First-principles data

According to transition-state theory on rev-vdW-DF2//r²SCAN+rVV10 (no better than guessing on published processes), the initial uptake of tetrakis(ethylmethylamido)hafnium with no inhibitor on clean TiN(100) vs. a-SiO₂ with 4.1 OH/nm² (precursor at 10 Pa) (remark: this method missed its lab check on sticking probabilities; first steps on ideal surfaces, not a film's selectivity; one patch of a glass that a learned potential made; the slab has a lower form; this approach missed its lab check on selectivity; uptake on SiO2 may be too high; uptake on TiN(100) may be too high) has a log₁₀ of the uptake selectivity ratio, TiN(100) over SiO₂, at 150 °C of 0.0, a log₁₀ of the uptake selectivity ratio, TiN(100) over SiO₂, at 250 °C of -0.4 and a log₁₀ of the uptake selectivity ratio, TiN(100) over SiO₂, at 350 °C of -2.0.